Computed values

r2SCAN gives Li8TiO6 in P63cm, no. 185 a ρ of 2.34 g/cc, a ΔE vs. competing phases of 9 meV/atom and an energy of cohesion of 4.63 eV/atom.

r2SCAN gives La2PtZn in P21/m a ρ of 8.47 g/cc, a ΔE vs. competing phases of 24 meV/atom, an energy of cohesion of 4.54 eV/atom and a total DOS at the Fermi energy of 0.69 per eV per atom.

r²SCAN+rVV10 gives CuTaS3 in Pnma a ρ of 5.82 g/cc, a ΔE vs. competing phases of -46 meV/atom and an energy of cohesion of 5.26 eV/atom.

r2SCAN gives KBaP in F-43m a ρ of 3.09 g/cc, a ΔE vs. competing phases of 15 meV/atom and an energy of cohesion of 2.97 eV/atom.

r2SCAN gives trigonal Na4Ti5O12 a ρ of 3.73 g/cc, a ΔE vs. competing phases of -14 meV/atom and an energy of cohesion of 5.93 eV/atom.

r2SCAN predicts that La3Ni2In7 in Cmmm has a ρ of 7.43 g/cc, a ΔE vs. competing phases of 21 meV/atom, an energy of cohesion of 3.70 eV/atom and a total DOS at the Fermi energy of 0.57 per eV per atom.

r2SCAN gives Ca2RuH6 in Fm-3m, no. 225 a ρ of 3.35 g/cc, a ΔE vs. competing phases of -265 meV/atom and an energy of cohesion of 3.43 eV/atom. Experiment gives Ca2RuH6 (Fm-3m) a density of 3.32 g/cm³ (fluorite-type metal lattice).

r2SCAN gives Co3Zn2Ge2 in R-3m a ρ of 8.51 g/cc, a ΔE vs. competing phases of 76 meV/atom, an energy of cohesion of 3.55 eV/atom and a total DOS at the Fermi energy of 0.58 per eV per atom.

r²SCAN+rVV10 gives Ga4TeSe3 in P63mc a ρ of 5.14 g/cc, a ΔE vs. competing phases of 25 meV/atom and an energy of cohesion of 3.42 eV/atom.

r2SCAN predicts that Ni2CrS4 in Imma, no. 74 has a ρ of 4.43 g/cc, a ΔE vs. competing phases of 20 meV/atom, an energy of cohesion of 4.19 eV/atom and a total DOS at the Fermi energy of 0.36 per eV per atom.

r2SCAN gives NbRhSb in F-43m, no. 216 a ρ of 8.89 g/cc, a ΔE vs. competing phases of 160 meV/atom, an energy of cohesion of 5.25 eV/atom and a total DOS at the Fermi energy of 0.63 per eV per atom.

rev-vdW-DF2 gives Sc2ZrTe4 in C2/m, no. 12 a ρ of 5.87 g/cc, a ΔE vs. competing phases of 27 meV/atom and a total DOS at the Fermi energy of 0.31 per eV per atom.